Calculated properties

Within ωB97M-V/SMD//B3LYP-D4 with no outer waters, aqueous [Ba(C6H5O7)(OH)(H2O)6]²⁻ (distorted bicapped square antiprismatic, singlet, ligand bound by 1 alcohol OH and 2 carboxyl O, protonated at coordinated alcohol O; ligand, in any protonation state: citrate) is found to have an intrinsic atomic orbital charge on Ba of 1.81 e, an intrinsic atomic orbital charge on the citrate ligand of -2.77 e, a mean intrinsic atomic orbital charge per water ligand of -0.08 e, an intrinsic atomic orbital charge on the hydroxide ligand of -0.59 e and an intrinsic atomic orbital charge on the most positive H of 0.412 e.